Calculated properties

- elementary step SiHOC(CH₃)(CHC(CH₃)(O))(ads) → acac(ads) + SiH(ads) on the Ru(101̄1) surface, acac: acetylacetonate: harmonic transition-state theory on optB88-vdW//rev-vdW-DF2 (remark: the same calculation in rev-vdW-DF2 missed its lab check on barriers) log10 of the forward rate constant in s⁻¹ (200 °C) 8.6, log10 of the forward rate constant in s⁻¹ (300 °C) 9.4, log10 of the forward rate constant in s⁻¹ (400 °C) 9.9, log10 of the backward rate constant in s⁻¹ (300 °C, per site at unit coverages) 2.3